Compound, Case, Theory, Remark, Shortest bond length Cu-Cu [Å], Longest bond length Cu-Cu [Å], Bond length Cu-Ge (to the adsorbate) [Å], Bond length Cu-I (to the adsorbate) [Å]
pristine copper (111) substrate, "surface Cu atom (bonded to 9 Cu, and to Ge and I of the adsorbate; level with the adsorbate-free surface's top heavy atom) beside reacted GeI4 (split into GeI (on Cu) and 3 × I (on Cu)), coverage 1.14 × 10¹⁴ cm⁻²", r2SCAN+rVV10, other products may be lower, 2.47, 2.57, 2.68, 2.75